Simulation summary

Q: What does PBEsol on HSE06 geometries give for substitutional Ag on the Hf site in m-HfO2 (charge +2, spin 1/2, about C1 symmetry, nucleus: Hf with 7 O at 2.02 to 2.24 Å, 2.15 Å from the atom with the most spin) (remark: the isotropic part lacks core polarization)?
A: The isotropic component of the ¹⁷⁷Hf hyperfine tensor is -13.6 MHz and the dipolar ¹⁷⁷Hf hyperfine coupling constant T (A∥ = a_iso + 2T) is 0.10 MHz.